Relaxed structures from a DFT study of Ca at the Σ3 (111)[1-10] symmetric tilt grain boundary in fcc Cu

They can include metastable forms and reference structures, such as a clean host or a free molecule. Learned potentials proposed many of the starting structures, and made any amorphous part.

A periodic cell (1 Ca and 143 Cu atoms), relaxed in r2SCAN with the first 12 atoms held:
144
Lattice="7.5851 -4.3793 0 7.5851 4.3793 0 0 0 24.7719" pbc="T T T"
Cu 5.057 -2.19 0
Cu 7.585 -2.19 0
Cu 10.113 -2.19 0
Cu 1.264 0 0
Cu 3.793 0 0
Cu 6.321 0 0
Cu 8.849 0 0
Cu 11.378 0 0
Cu 13.906 0 0
Cu 5.057 2.19 0
Cu 7.585 2.19 0
Cu 10.113 2.19 0
Cu 6.314 -2.915 2.057
Cu 8.843 -2.916 2.056
Cu 2.522 -0.726 2.056
Cu 5.051 -0.726 2.059
Cu 7.579 -0.726 2.059
Cu 10.108 -0.726 2.059
Cu 12.636 -0.726 2.059
Cu 3.787 1.464 2.057
Cu 6.315 1.463 2.059
Cu 8.843 1.462 2.057
Cu 11.371 1.463 2.059
Cu 7.579 3.653 2.056
Cu 7.573 -3.642 4.106
Cu 3.778 -1.451 4.107
Cu 6.307 -1.452 4.113
Cu 8.838 -1.457 4.108
Cu 11.368 -1.452 4.114
Cu 2.518 0.738 4.107
Cu 5.047 0.738 4.113
Cu 7.574 0.735 4.114
Cu 10.102 0.735 4.113
Cu 12.629 0.738 4.113
Cu 6.312 2.928 4.108
Cu 8.838 2.925 4.107
Cu 5.027 -2.172 6.16
Cu 7.566 -2.181 6.162
Cu 10.102 -2.18 6.163
Cu 1.249 0.009 6.153
Cu 3.779 0.012 6.162
Cu 6.306 0.008 6.178
Cu 8.834 -0.007 6.162
Cu 11.363 0.009 6.178
Cu 13.889 0.012 6.162
Cu 5.056 2.206 6.162
Cu 7.572 2.195 6.163
Cu 10.096 2.196 6.162
Cu 6.266 -2.888 8.187
Cu 8.829 -2.906 8.2
Cu 2.51 -0.719 8.201
Cu 5.025 -0.71 8.239
Cu 7.564 -0.733 8.241
Cu 10.096 -0.733 8.241
Cu 12.635 -0.71 8.241
Cu 8.83 1.431 8.19
Cu 3.808 1.491 8.19
Cu 6.315 1.477 8.241
Cu 11.345 1.477 8.239
Cu 7.564 3.66 8.2
Cu 7.493 -3.596 10.183
Cu 2.57 0.781 10.185
Cu 8.826 2.858 10.185
Cu 8.825 -1.491 10.326
Cu 3.73 -1.423 10.325
Cu 6.264 -1.434 10.292
Cu 11.385 -1.436 10.295
Cu 7.569 0.712 10.295
Cu 10.082 0.712 10.293
Cu 5.057 0.766 10.293
Cu 12.592 0.767 10.292
Cu 6.336 2.957 10.326
Cu 4.999 -2.156 12.386
Cu 7.465 -2.087 12.386
Cu 10.174 -2.088 12.387
Ca 1.235 0.017 12.386
Cu 6.291 0.017 12.387
Cu 8.82 -0.016 12.386
Cu 11.348 0.017 12.387
Cu 3.881 0.052 12.387
Cu 13.758 0.053 12.386
Cu 7.527 2.087 12.387
Cu 10.113 2.087 12.387
Cu 5.056 2.223 12.386
Cu 8.825 -1.49 14.447
Cu 3.73 -1.423 14.447
Cu 6.335 2.956 14.447
Cu 6.265 -1.435 14.48
Cu 11.385 -1.436 14.479
Cu 7.569 0.712 14.479
Cu 10.084 0.711 14.479
Cu 5.058 0.766 14.479
Cu 12.593 0.766 14.48
Cu 7.494 -3.597 14.591
Cu 2.571 0.78 14.588
Cu 8.827 2.858 14.587
Cu 5.026 -0.711 16.532
Cu 7.564 -0.734 16.532
Cu 10.096 -0.733 16.532
Cu 12.635 -0.709 16.532
Cu 6.315 1.476 16.532
Cu 11.345 1.477 16.532
Cu 6.267 -2.888 16.586
Cu 8.831 -2.906 16.573
Cu 2.511 -0.72 16.571
Cu 8.83 1.431 16.582
Cu 3.809 1.491 16.583
Cu 7.565 3.659 16.573
Cu 5.027 -2.172 18.613
Cu 7.566 -2.181 18.611
Cu 10.103 -2.18 18.61
Cu 1.249 0.009 18.62
Cu 3.779 0.012 18.61
Cu 6.305 0.008 18.594
Cu 8.834 -0.008 18.611
Cu 11.363 0.01 18.594
Cu 13.889 0.012 18.611
Cu 5.056 2.207 18.611
Cu 7.571 2.194 18.61
Cu 10.096 2.196 18.61
Cu 7.572 -3.642 20.666
Cu 3.776 -1.45 20.665
Cu 6.307 -1.452 20.659
Cu 8.837 -1.456 20.665
Cu 11.368 -1.452 20.659
Cu 2.518 0.738 20.666
Cu 5.046 0.739 20.659
Cu 7.573 0.735 20.659
Cu 10.101 0.735 20.659
Cu 12.628 0.739 20.659
Cu 6.312 2.928 20.665
Cu 8.837 2.925 20.666
Cu 6.313 -2.915 22.715
Cu 8.843 -2.916 22.716
Cu 2.521 -0.725 22.717
Cu 5.05 -0.725 22.713
Cu 7.578 -0.726 22.713
Cu 10.107 -0.726 22.713
Cu 12.635 -0.726 22.713
Cu 3.787 1.465 22.716
Cu 6.314 1.464 22.713
Cu 8.842 1.462 22.715
Cu 11.37 1.463 22.713
Cu 7.579 3.654 22.716

A periodic cell (1 Ca and 143 Cu atoms), relaxed in r2SCAN with the first 12 atoms held:
144
Lattice="7.5851 -4.3793 0 7.5851 4.3793 0 0 0 24.7719" pbc="T T T"
Cu 5.057 -2.19 0
Cu 7.585 -2.19 0
Cu 10.113 -2.19 0
Cu 1.264 0 0
Cu 3.793 0 0
Cu 6.321 0 0
Cu 8.849 0 0
Cu 11.378 0 0
Cu 13.906 0 0
Cu 5.057 2.19 0
Cu 7.585 2.19 0
Cu 10.113 2.19 0
Cu 6.314 -2.915 2.06
Cu 8.843 -2.916 2.056
Cu 2.523 -0.728 2.056
Cu 5.048 -0.725 2.054
Cu 7.578 -0.726 2.06
Cu 10.108 -0.73 2.055
Cu 12.638 -0.726 2.061
Cu 3.788 1.464 2.056
Cu 6.317 1.464 2.06
Cu 8.844 1.461 2.061
Cu 11.372 1.461 2.06
Cu 7.582 3.654 2.056
Cu 7.573 -3.64 4.109
Cu 3.781 -1.456 4.109
Cu 8.835 -1.454 4.109
Cu 11.371 -1.453 4.11
Cu 6.296 -1.446 4.106
Cu 2.518 0.736 4.102
Cu 5.048 0.739 4.109
Cu 7.575 0.736 4.122
Cu 10.103 0.72 4.108
Cu 12.632 0.736 4.122
Cu 6.324 2.933 4.108
Cu 8.84 2.922 4.11
Cu 7.535 -2.161 6.136
Cu 10.098 -2.179 6.15
Cu 1.247 0.008 6.15
Cu 3.779 0.008 6.15
Cu 5.075 2.217 6.138
Cu 10.099 2.16 6.138
Cu 5.03 -2.176 6.184
Cu 6.296 0.017 6.184
Cu 8.832 -0.004 6.186
Cu 11.365 -0.004 6.186
Cu 13.901 0.017 6.186
Cu 7.582 2.203 6.185
Cu 8.763 -2.87 8.136
Cu 2.51 -0.793 8.138
Cu 3.838 1.507 8.138
Cu 6.279 -2.891 8.242
Cu 7.539 -0.708 8.242
Cu 12.65 -0.71 8.243
Cu 8.836 1.443 8.243
Cu 11.354 1.442 8.241
Cu 6.324 1.489 8.241
Cu 10.094 -0.755 8.266
Cu 5.009 -0.702 8.265
Cu 7.597 3.679 8.266
Cu 7.445 -3.632 10.329
Cu 3.825 -1.548 10.328
Cu 6.295 -1.445 10.331
Cu 8.764 -1.347 10.329
Cu 11.415 -1.347 10.329
Ca 2.505 0.744 10.341
Cu 5.149 0.746 10.328
Cu 7.561 0.743 10.327
Cu 10.09 0.741 10.331
Cu 12.618 0.744 10.327
Cu 8.77 2.83 10.329
Cu 6.3 2.934 10.331
Cu 5.05 -2.187 12.42
Cu 7.583 -2.188 12.406
Cu 6.315 0.004 12.42
Cu 8.819 0.042 12.421
Cu 11.349 0.041 12.419
Cu 13.855 0.005 12.421
Cu 5 2.189 12.405
Cu 7.535 2.193 12.419
Cu 10.086 2.239 12.405
Cu 10.084 -2.088 12.523
Cu 1.162 -0.025 12.523
Cu 3.84 -0.027 12.524
Cu 7.545 -3.624 14.517
Cu 3.768 -1.469 14.515
Cu 6.292 -1.443 14.485
Cu 8.807 -1.438 14.517
Cu 11.376 -1.438 14.514
Cu 2.507 0.742 14.5
Cu 7.563 0.742 14.49
Cu 10.091 0.734 14.485
Cu 12.62 0.743 14.49
Cu 5.053 0.756 14.515
Cu 6.306 2.937 14.485
Cu 8.83 2.91 14.514
Cu 6.298 -2.904 16.556
Cu 8.832 -2.91 16.556
Cu 2.511 -0.721 16.556
Cu 5.037 -0.718 16.552
Cu 7.56 -0.718 16.556
Cu 10.097 -0.724 16.553
Cu 12.633 -0.717 16.555
Cu 3.776 1.47 16.556
Cu 6.309 1.475 16.555
Cu 8.834 1.461 16.555
Cu 11.359 1.462 16.555
Cu 7.571 3.66 16.553
Cu 5.039 -2.179 18.608
Cu 7.569 -2.181 18.609
Cu 10.099 -2.182 18.609
Cu 1.25 0.009 18.609
Cu 3.777 0.009 18.609
Cu 6.303 0.01 18.608
Cu 8.834 0.006 18.608
Cu 11.362 0.006 18.608
Cu 13.893 0.01 18.608
Cu 5.043 2.199 18.608
Cu 7.572 2.2 18.608
Cu 10.098 2.197 18.608
Cu 7.574 -3.643 20.662
Cu 3.78 -1.453 20.663
Cu 6.308 -1.453 20.663
Cu 8.838 -1.454 20.662
Cu 11.366 -1.453 20.662
Cu 2.516 0.737 20.663
Cu 5.044 0.737 20.663
Cu 7.573 0.737 20.659
Cu 10.101 0.736 20.664
Cu 12.63 0.737 20.659
Cu 6.309 2.927 20.664
Cu 8.838 2.926 20.662
Cu 6.314 -2.917 22.714
Cu 8.843 -2.916 22.715
Cu 2.522 -0.726 22.715
Cu 5.05 -0.726 22.715
Cu 7.579 -0.726 22.714
Cu 10.107 -0.726 22.715
Cu 12.634 -0.726 22.714
Cu 3.786 1.463 22.715
Cu 6.315 1.463 22.715
Cu 8.842 1.464 22.714
Cu 11.372 1.464 22.715
Cu 7.579 3.653 22.715

A slab (1 Ca and 143 Cu atoms), relaxed in r2SCAN with the first 12 atoms held:
144
Lattice="7.5851 -4.3793 0 7.5851 4.3793 0 0 0 35.64" pbc="T T F"
Cu 5.057 -2.19 18.85
Cu 7.586 -2.19 18.85
Cu 10.114 -2.19 18.85
Cu 1.265 0 18.85
Cu 3.793 0 18.85
Cu 6.322 0 18.85
Cu 8.85 0 18.85
Cu 11.378 0 18.85
Cu 13.907 0 18.85
Cu 5.057 2.189 18.85
Cu 7.586 2.189 18.85
Cu 10.114 2.189 18.85
Ca 1.264 -0.002 5.201
Cu 5.063 -2.194 6.467
Cu 7.567 -2.145 6.507
Cu 10.131 -2.143 6.505
Cu 3.841 -0.009 6.507
Cu 6.32 -0.001 6.473
Cu 8.848 0.007 6.466
Cu 11.377 -0.001 6.473
Cu 13.857 -0.008 6.507
Cu 7.553 2.15 6.505
Cu 5.049 2.185 6.466
Cu 10.145 2.15 6.507
Cu 7.599 -3.658 8.479
Cu 3.787 -1.457 8.531
Cu 6.31 -1.458 8.537
Cu 8.848 -1.464 8.531
Cu 11.386 -1.458 8.537
Cu 2.511 0.721 8.477
Cu 5.062 0.737 8.537
Cu 7.587 0.721 8.537
Cu 10.11 0.721 8.537
Cu 12.634 0.737 8.537
Cu 6.323 2.921 8.531
Cu 8.848 2.938 8.477
Cu 6.329 -2.924 10.579
Cu 8.851 -2.924 10.566
Cu 2.527 -0.73 10.566
Cu 5.057 -0.732 10.592
Cu 7.588 -0.732 10.593
Cu 10.114 -0.732 10.592
Cu 12.644 -0.732 10.593
Cu 3.788 1.455 10.579
Cu 6.323 1.459 10.592
Cu 8.851 1.465 10.579
Cu 11.379 1.459 10.592
Cu 7.589 3.649 10.566
Cu 7.587 -2.192 12.646
Cu 10.111 -2.191 12.646
Cu 1.264 0 12.634
Cu 3.789 -0.002 12.646
Cu 13.909 -0.001 12.646
Cu 7.585 2.192 12.646
Cu 10.113 2.193 12.646
Cu 5.06 -2.192 12.651
Cu 6.321 0 12.654
Cu 8.849 0.004 12.651
Cu 11.378 0 12.654
Cu 5.053 2.187 12.651
Cu 7.586 -3.65 14.712
Cu 3.792 -1.46 14.714
Cu 6.322 -1.46 14.716
Cu 8.848 -1.458 14.714
Cu 11.374 -1.46 14.716
Cu 2.525 0.73 14.712
Cu 5.054 0.729 14.716
Cu 7.584 0.733 14.716
Cu 10.112 0.733 14.716
Cu 12.642 0.729 14.716
Cu 6.319 2.92 14.714
Cu 8.848 2.922 14.712
Cu 6.32 -2.919 16.779
Cu 8.847 -2.918 16.779
Cu 2.526 -0.729 16.779
Cu 5.055 -0.729 16.78
Cu 7.583 -0.728 16.78
Cu 10.111 -0.728 16.78
Cu 12.639 -0.729 16.78
Cu 3.789 1.46 16.779
Cu 6.318 1.461 16.78
Cu 8.847 1.463 16.779
Cu 11.376 1.461 16.78
Cu 7.583 3.651 16.779
Cu 6.322 -2.92 20.92
Cu 8.851 -2.92 20.92
Cu 2.53 -0.73 20.92
Cu 5.058 -0.73 20.92
Cu 7.587 -0.73 20.92
Cu 10.115 -0.73 20.92
Cu 12.643 -0.73 20.92
Cu 3.794 1.459 20.921
Cu 6.322 1.459 20.92
Cu 8.851 1.46 20.921
Cu 11.379 1.459 20.92
Cu 7.586 3.649 20.92
Cu 7.587 -3.65 22.986
Cu 3.794 -1.46 22.986
Cu 6.323 -1.46 22.986
Cu 8.851 -1.46 22.986
Cu 11.379 -1.46 22.986
Cu 2.53 0.729 22.986
Cu 5.059 0.729 22.986
Cu 7.587 0.729 22.986
Cu 10.116 0.729 22.986
Cu 12.644 0.729 22.986
Cu 6.323 2.919 22.986
Cu 8.851 2.919 22.986
Cu 5.058 -2.19 25.051
Cu 7.587 -2.19 25.052
Cu 10.115 -2.19 25.052
Cu 1.266 0 25.052
Cu 3.794 0 25.052
Cu 6.322 0 25.052
Cu 8.851 0 25.051
Cu 11.379 0 25.052
Cu 13.908 0 25.052
Cu 5.058 2.189 25.051
Cu 7.587 2.189 25.052
Cu 10.115 2.189 25.052
Cu 6.32 -2.919 27.111
Cu 8.849 -2.919 27.111
Cu 2.528 -0.729 27.111
Cu 5.056 -0.729 27.111
Cu 7.585 -0.729 27.111
Cu 10.113 -0.729 27.111
Cu 12.641 -0.729 27.111
Cu 3.792 1.461 27.111
Cu 6.32 1.461 27.111
Cu 8.849 1.461 27.111
Cu 11.377 1.461 27.111
Cu 7.585 3.65 27.111
Cu 7.587 -3.65 29.153
Cu 3.794 -1.46 29.153
Cu 6.323 -1.46 29.153
Cu 8.851 -1.46 29.153
Cu 11.38 -1.46 29.153
Cu 2.53 0.73 29.153
Cu 5.059 0.73 29.153
Cu 7.587 0.729 29.153
Cu 10.115 0.729 29.153
Cu 12.644 0.729 29.153
Cu 6.323 2.919 29.153
Cu 8.851 2.919 29.153

A slab (1 Ca and 144 Cu atoms), relaxed in r2SCAN with the first 12 atoms held:
145
Lattice="7.5851 -4.3793 0 7.5851 4.3793 0 0 0 35.64" pbc="T T F"
Cu 5.057 -2.19 18.85
Cu 7.586 -2.19 18.85
Cu 10.114 -2.19 18.85
Cu 1.265 0 18.85
Cu 3.793 0 18.85
Cu 6.322 0 18.85
Cu 8.85 0 18.85
Cu 11.378 0 18.85
Cu 13.907 0 18.85
Cu 5.057 2.189 18.85
Cu 7.586 2.189 18.85
Cu 10.114 2.189 18.85
Cu 5.055 -2.188 6.481
Cu 7.583 -2.188 6.48
Cu 10.112 -2.188 6.481
Cu 1.262 0.002 6.481
Cu 3.791 0.002 6.481
Cu 6.319 0.002 6.481
Cu 8.847 0.002 6.481
Cu 11.376 0.002 6.481
Cu 13.904 0.002 6.48
Cu 5.055 2.191 6.481
Cu 7.583 2.191 6.481
Cu 10.112 2.191 6.481
Cu 7.582 -3.647 8.522
Cu 3.79 -1.457 8.523
Cu 6.318 -1.458 8.523
Cu 8.846 -1.457 8.523
Cu 11.375 -1.457 8.523
Cu 2.525 0.732 8.523
Cu 5.054 0.732 8.523
Cu 7.582 0.732 8.523
Cu 10.11 0.732 8.523
Cu 12.639 0.732 8.523
Cu 6.318 2.922 8.523
Cu 8.846 2.922 8.523
Cu 6.321 -2.919 10.582
Cu 8.849 -2.919 10.582
Cu 2.528 -0.729 10.582
Cu 5.057 -0.729 10.582
Cu 7.585 -0.729 10.582
Cu 10.113 -0.729 10.582
Cu 12.641 -0.729 10.582
Cu 3.792 1.461 10.582
Cu 6.321 1.461 10.582
Cu 8.849 1.461 10.582
Cu 11.377 1.46 10.582
Cu 7.585 3.65 10.582
Cu 5.055 -2.188 12.648
Cu 7.584 -2.188 12.648
Cu 10.112 -2.188 12.648
Cu 1.263 0.001 12.647
Cu 3.791 0.001 12.648
Cu 6.319 0.001 12.648
Cu 8.848 0.001 12.648
Cu 11.376 0.001 12.648
Cu 13.905 0.001 12.648
Cu 5.055 2.191 12.648
Cu 7.584 2.191 12.648
Cu 10.112 2.191 12.648
Cu 7.583 -3.648 14.715
Cu 3.79 -1.458 14.715
Cu 6.319 -1.458 14.715
Cu 8.847 -1.458 14.714
Cu 11.375 -1.458 14.714
Cu 2.526 0.732 14.714
Cu 5.054 0.732 14.714
Cu 7.583 0.732 14.714
Cu 10.111 0.732 14.714
Cu 12.64 0.732 14.715
Cu 6.319 2.921 14.715
Cu 8.847 2.921 14.714
Cu 6.318 -2.918 16.779
Cu 8.847 -2.918 16.779
Cu 2.525 -0.728 16.779
Cu 5.054 -0.728 16.779
Cu 7.582 -0.728 16.779
Cu 10.111 -0.728 16.779
Cu 12.639 -0.728 16.779
Cu 3.79 1.462 16.779
Cu 6.318 1.462 16.779
Cu 8.846 1.462 16.779
Cu 11.375 1.462 16.779
Cu 7.582 3.651 16.779
Cu 6.319 -2.918 20.92
Cu 8.851 -2.92 20.917
Cu 2.53 -0.73 20.917
Cu 5.058 -0.729 20.922
Cu 7.586 -0.731 20.922
Cu 10.116 -0.731 20.922
Cu 12.643 -0.729 20.922
Cu 3.797 1.461 20.92
Cu 6.324 1.459 20.922
Cu 8.851 1.456 20.92
Cu 11.378 1.459 20.922
Cu 7.586 3.649 20.917
Cu 7.583 -3.647 22.977
Cu 3.791 -1.458 22.984
Cu 6.318 -1.458 22.992
Cu 8.851 -1.463 22.985
Cu 11.384 -1.458 22.993
Cu 2.534 0.732 22.977
Cu 5.063 0.733 22.993
Cu 7.587 0.724 22.993
Cu 10.115 0.724 22.993
Cu 12.639 0.732 22.993
Cu 6.325 2.921 22.985
Cu 8.851 2.915 22.977
Cu 7.581 -2.188 25.047
Cu 10.124 -2.188 25.047
Cu 1.267 -0.001 25.019
Cu 3.801 0.004 25.047
Cu 13.904 0.004 25.048
Cu 7.59 2.182 25.048
Cu 10.115 2.181 25.047
Cu 5.046 -2.182 25.06
Cu 6.324 -0.001 25.077
Cu 8.853 -0.017 25.061
Cu 11.381 -0.001 25.077
Cu 5.074 2.197 25.06
Cu 6.3 -2.906 27.095
Cu 8.85 -2.918 27.074
Cu 2.529 -0.729 27.073
Cu 5.047 -0.723 27.145
Cu 7.585 -0.74 27.146
Cu 10.114 -0.74 27.146
Cu 12.652 -0.723 27.146
Cu 8.85 1.436 27.096
Cu 3.815 1.474 27.094
Cu 6.331 1.466 27.146
Cu 11.368 1.466 27.145
Cu 7.586 3.65 27.075
Cu 7.562 -3.635 29.093
Cu 2.557 0.744 29.091
Cu 8.852 2.891 29.096
Cu 6.314 -1.462 29.191
Cu 8.852 -1.494 29.217
Cu 11.389 -1.462 29.191
Cu 3.766 -1.443 29.216
Cu 5.062 0.739 29.191
Cu 7.595 0.723 29.191
Cu 10.11 0.723 29.191
Cu 12.641 0.739 29.191
Cu 6.352 2.936 29.216
Ca 1.276 0.014 31.379

A slab (1 Ca and 144 Cu atoms), relaxed in r2SCAN with the first 12 atoms held:
145
Lattice="7.5851 -4.3793 0 7.5851 4.3793 0 0 0 35.64" pbc="T T F"
Cu 5.057 -2.19 18.85
Cu 7.586 -2.19 18.85
Cu 10.114 -2.19 18.85
Cu 1.265 0 18.85
Cu 3.793 0 18.85
Cu 6.322 0 18.85
Cu 8.85 0 18.85
Cu 11.378 0 18.85
Cu 13.907 0 18.85
Cu 5.057 2.189 18.85
Cu 7.586 2.189 18.85
Cu 10.114 2.189 18.85
Cu 5.053 -2.187 6.481
Cu 7.581 -2.187 6.48
Cu 10.11 -2.188 6.481
Cu 1.261 0.002 6.481
Cu 3.789 0.002 6.48
Cu 6.317 0.002 6.481
Cu 8.846 0.002 6.481
Cu 11.374 0.002 6.481
Cu 13.902 0.002 6.481
Cu 5.053 2.192 6.481
Cu 7.581 2.192 6.481
Cu 10.11 2.192 6.481
Cu 7.58 -3.646 8.523
Cu 3.788 -1.457 8.523
Cu 6.316 -1.457 8.523
Cu 8.845 -1.457 8.523
Cu 11.373 -1.457 8.523
Cu 2.524 0.733 8.523
Cu 5.052 0.733 8.523
Cu 7.58 0.733 8.523
Cu 10.109 0.733 8.523
Cu 12.637 0.733 8.523
Cu 6.316 2.923 8.523
Cu 8.845 2.922 8.523
Cu 6.319 -2.918 10.582
Cu 8.848 -2.918 10.582
Cu 2.526 -0.729 10.582
Cu 5.055 -0.729 10.582
Cu 7.583 -0.729 10.582
Cu 10.112 -0.729 10.582
Cu 12.64 -0.729 10.582
Cu 3.791 1.461 10.582
Cu 6.319 1.461 10.582
Cu 8.847 1.461 10.582
Cu 11.376 1.461 10.582
Cu 7.583 3.651 10.582
Cu 5.054 -2.188 12.648
Cu 7.582 -2.188 12.648
Cu 10.111 -2.188 12.648
Cu 1.262 0.002 12.648
Cu 3.79 0.002 12.647
Cu 6.318 0.002 12.648
Cu 8.847 0.001 12.647
Cu 11.375 0.002 12.648
Cu 13.903 0.002 12.647
Cu 5.054 2.191 12.648
Cu 7.582 2.191 12.648
Cu 10.111 2.191 12.648
Cu 7.582 -3.647 14.715
Cu 3.789 -1.457 14.715
Cu 6.318 -1.458 14.715
Cu 8.846 -1.458 14.715
Cu 11.374 -1.458 14.714
Cu 2.525 0.732 14.714
Cu 5.053 0.732 14.715
Cu 7.582 0.732 14.714
Cu 10.11 0.732 14.714
Cu 12.639 0.732 14.714
Cu 6.318 2.922 14.714
Cu 8.846 2.922 14.714
Cu 6.317 -2.917 16.779
Cu 8.846 -2.917 16.779
Cu 2.525 -0.728 16.779
Cu 5.053 -0.728 16.779
Cu 7.582 -0.728 16.779
Cu 10.11 -0.728 16.779
Cu 12.639 -0.728 16.78
Cu 3.789 1.462 16.779
Cu 6.318 1.462 16.778
Cu 8.846 1.462 16.779
Cu 11.374 1.462 16.778
Cu 7.582 3.651 16.779
Cu 6.321 -2.919 20.919
Cu 8.85 -2.92 20.917
Cu 2.529 -0.733 20.919
Cu 5.056 -0.729 20.92
Cu 7.585 -0.73 20.919
Cu 10.116 -0.73 20.919
Cu 12.645 -0.729 20.92
Cu 3.795 1.46 20.919
Cu 6.322 1.459 20.924
Cu 8.851 1.456 20.92
Cu 11.379 1.459 20.924
Cu 7.587 3.647 20.919
Cu 7.585 -3.651 22.978
Cu 3.791 -1.46 22.99
Cu 6.316 -1.457 22.985
Cu 8.85 -1.459 22.978
Cu 11.385 -1.457 22.985
Cu 2.531 0.728 22.978
Cu 5.056 0.732 22.99
Cu 7.585 0.726 22.991
Cu 10.116 0.726 22.991
Cu 12.645 0.731 22.991
Cu 6.325 2.919 22.991
Cu 8.851 2.912 22.985
Cu 7.581 -2.187 25.031
Cu 10.122 -2.188 25.03
Cu 1.266 -0.009 25.03
Cu 5.051 -2.185 25.061
Cu 3.792 0 25.055
Cu 6.314 0.002 25.061
Cu 8.852 -0.005 25.057
Cu 11.39 0.001 25.061
Cu 13.912 0 25.057
Cu 5.068 2.195 25.06
Cu 7.59 2.178 25.061
Cu 10.114 2.177 25.06
Cu 6.312 -2.908 27.101
Cu 8.849 -2.919 27.056
Cu 2.522 -0.744 27.097
Cu 5.049 -0.726 27.141
Cu 7.57 -0.728 27.101
Cu 10.127 -0.729 27.101
Cu 12.648 -0.726 27.142
Cu 3.801 1.472 27.097
Cu 6.321 1.46 27.141
Cu 8.849 1.452 27.142
Cu 11.377 1.459 27.141
Cu 7.59 3.637 27.101
Cu 7.562 -3.663 29.099
Cu 8.85 -1.434 29.1
Cu 2.557 0.713 29.091
Cu 3.793 -1.461 29.19
Cu 6.343 -1.473 29.206
Cu 11.358 -1.474 29.207
Cu 5.057 0.73 29.19
Cu 7.587 0.728 29.19
Cu 10.114 0.727 29.19
Cu 12.644 0.729 29.19
Cu 6.324 2.92 29.19
Cu 8.851 2.944 29.207
Ca 8.876 -2.939 31.377
